{"compound": "W replacing Ru at the Σ9 (221) symmetric tilt boundary about [1-10] in CsCl-type RuAl", "system": "0.80 nm² per solute atom", "method": "r2SCAN", "remark": "not checked against measurements; the fracture surfaces are metastable", "Rice-Wang embrittlement energy per solute atom, signed negative for embrittlers and positive for cohesion enhancers, solute at its lowest-energy site on either fracture surface [eV]": -0.29, "ΔW_sep (solute at its lowest-energy fracture-surface site) [J/m²]": -0.06, "E(solute at its most stable site on either fracture surface) − E(solute substituted in bulk RuAl) [eV]": -1.35}
{"compound": "B substituting for Si at the coincidence interface of tetragonal MoSi2(110) with Ru(0001)", "system": "one solute atom per 1.24 nm², matched at 7:19 surface cells, rotated by 4.2°, Ru strained by 1.6% and 1.3%", "method": "RPBE", "remark": "the same calculation in r2SCAN missed its lab check; an idealized interface, with no sites tried inside the Ru; the conductor would break within itself first", "Rice-Wang change in work of separation per solute atom, solute on the Ru fracture surface (negative if embrittling) [eV]": -0.02}
{"compound": "Ge on the Al site at the (112)[1-10] symmetric tilt grain boundary in θ-CuAl2", "system": "0.83 nm² per solute atom", "method": "RPBE", "remark": "not checked against measurements; the fracture surfaces are metastable", "Rice-Wang strengthening energy per solute atom (positive = strengthening, negative = embrittling), solute left at its as-cleaved site [eV]": -0.41}
{"compound": "Ge at the coincidence interface of Mo(110) with β-Si3N4(0001)", "system": "one solute atom per 1.05 nm², matched at 15:2 surface cells, rotated by 19.5°, Si3N4 strained by 3.6% and 1.5%", "method": "PBEsol", "remark": "the same calculation in r2SCAN missed its lab check; an idealized interface, with no sites tried inside the Si3N4; the fracture surfaces are metastable; the parted face has a broken bond, near which the guest sits; includes a transfer of charge that parted faces wouldn't have", "Rice-Wang change in work of separation per solute atom, solute on the Si3N4 fracture surface (negative if embrittling) [eV]": -0.59}
{"compound": "Co on the Al site at the CSL interface between Al-terminated θ-CuAl2(001) and O-terminated α-quartz SiO2(0001)", "system": "solute coverage 1 atom per 1.08 nm², 3:5 coincidence cell, 15° rotation, SiO2 strained 3.5% and -0.4%", "method": "PBEsol", "remark": "the same calculation in r2SCAN missed its lab check; an idealized interface, with no sites tried inside the SiO2; the partner has distorted; the fracture surfaces are metastable; may depend strongly on the coverage; the conductor would break within itself first; the bare oxygen-rich face may have a lower form", "Rice-Wang change in work of separation per solute atom, solute on the CuAl2 fracture surface (negative if embrittling) [eV]": 0.56}
{"compound": "sigma-9 (114)[1-10] symmetric tilt grain boundary in bcc W containing Ti", "system": "0.85 nm² per solute atom", "method": "PBEsol", "remark": "only its sign in r2SCAN was checked against measurements", "Rice-Wang strengthening energy per solute atom (positive = strengthening, negative = embrittling), solute left at its as-cleaved site [eV]": -0.10}
{"compound": "Y at the Σ19 (116)[1-10] symmetric tilt grain boundary in bcc Mo", "system": "one solute atom per 0.61 nm²", "method": "PBEsol", "remark": "only its sign in r2SCAN was checked against measurements", "Rice-Wang embrittlement energy per solute atom, signed negative for embrittlers and positive for cohesion enhancers, solute at its lowest-energy site on either fracture surface [eV]": -0.87}
{"compound": "Mn_Ni substitutional defect at the Σ5 (310)[001] symmetric tilt GB in NiSi2 (fluorite)", "system": "0.92 nm² per solute atom", "method": "RPBE", "remark": "not checked against measurements; the fracture surfaces are metastable; the cut leaves faces that lie above the crystal's plain ones", "Rice-Wang embrittlement energy per solute atom, signed negative for embrittlers and positive for cohesion enhancers, solute at its lowest-energy site on either fracture surface [eV]": 0.21}
{"compound": "Hf at the coincidence interface of Rh(111) with Ti-terminated TiN(111)", "system": "one solute atom per 1.00 nm², matched at 16:13 surface cells, rotated by 13.9°, TiN strained by -0.4% and -0.4%", "method": "PBEsol", "remark": "the same calculation in r2SCAN missed its lab check; an idealized interface, with no sites tried inside the TiN; the conductor would break within itself first", "Rice-Wang change in work of separation per solute atom, solute on the TiN fracture surface (negative if embrittling) [eV]": 3.75}
{"compound": "Ru-site W at the commensurate RuAl(110)/3C-SiC(111) heterointerface, Si-terminated on the SiC side", "system": "solute coverage 1 atom per 1.64 nm², 13:20 coincidence cell, 16.1° rotation, SiC strained 0.8% and -1.3%", "method": "RPBE", "remark": "the same calculation in r2SCAN missed its lab check; an idealized interface, with no sites tried inside the SiC; includes a transfer of charge that parted faces wouldn't have", "Rice-Wang change in work of separation per solute atom, solute on the SiC fracture surface (negative if embrittling) [eV]": 1.81}
{"compound": "Li at the coincidence interface of Cu(111) with Ru(0001)", "system": "one solute atom per 0.72 nm², matched at 13:12 surface cells, rotated by 16.1°, Ru strained by -2.7% and -2.7%", "method": "RPBE", "remark": "the same calculation in r2SCAN missed its lab check; an idealized interface, with no sites tried inside the Ru; the conductor would break within itself first", "Rice-Wang change in work of separation per solute atom, solute on the Cu fracture surface (negative if embrittling) [eV]": -0.26}
{"compound": "Ag at the Rh(111)‖3C-SiC(111) coincidence interface, SiC being Si-terminated", "system": "solute coverage 1 atom per 0.75 nm², 4:3 coincidence cell, 30° rotation, SiC strained 0.7% and 0.7%", "method": "PBEsol", "remark": "the same calculation in r2SCAN missed its lab check; an idealized interface, with no sites tried inside the SiC; the conductor would break within itself first", "Rice-Wang change in work of separation per solute atom, solute on the Rh fracture surface (negative if embrittling) [eV]": -0.73}
{"compound": "S substituting for Al at the Al3Sc(111)/N-terminated TiN(111) coincidence interface", "system": "solute coverage 1 atom per 0.87 nm², 1:4 coincidence cell, 0° rotation, TiN strained -3.4% and -3.4%", "method": "PBEsol", "remark": "the same calculation in r2SCAN missed its lab check; an idealized interface, with no sites tried inside the TiN; the conductor would break within itself first", "Rice-Wang change in work of separation per solute atom, solute on the TiN fracture surface (negative if embrittling) [eV]": -0.08}
{"compound": "W at the Cu(111)/TiN(111) coincidence interface with Ti-terminated TiN", "system": "solute coverage 1 atom per 0.66 nm², 4:3 coincidence cell, 30° rotation, TiN strained -2.4% and -2.4%", "method": "PBEsol", "remark": "the same calculation in r2SCAN missed its lab check; an idealized interface, with no sites tried inside the TiN; the conductor would break within itself first", "Rice-Wang change in work of separation per solute atom, solute on the TiN fracture surface (negative if embrittling) [eV]": 1.80}
{"compound": "interstitial N at the coincidence interface of tetragonal MoSi2(110) with N-terminated WC-type TaN(0001)", "system": "solute coverage 1 atom per 0.71 nm², 4:9 coincidence cell, 0.1° rotation, TaN strained 2.8% and 2.5%", "method": "r2SCAN", "remark": "this method missed its lab check; an idealized interface, with no sites tried inside the TaN; the fracture surfaces are metastable; the host has moments that may be an artifact", "Rice-Wang change in work of separation per solute atom, solute on the MoSi2 fracture surface (negative if embrittling) [eV]": -1.44, "change in Griffith work of interfacial separation due to the solute, per unit area, solute on the MoSi2 free surface after cleavage [J/m²]": -0.33}
{"compound": "interstitial H at the coincidence interface of tetragonal MoSi2(110) with β-Si3N4(0001)", "system": "solute coverage 1 atom per 0.53 nm², 3:1 coincidence cell, 29.9° rotation, Si3N4 strained 3.1% and 2.8%", "method": "r2SCAN", "remark": "this method missed its lab check; an idealized interface, with no sites tried inside the Si3N4; may not be fully relaxed; the fracture surfaces are metastable", "Rice-Wang change in work of separation per solute atom, solute on the MoSi2 fracture surface (negative if embrittling) [eV]": 0.33, "change in Griffith work of interfacial separation due to the solute, per unit area, solute on the MoSi2 free surface after cleavage [J/m²]": 0.10}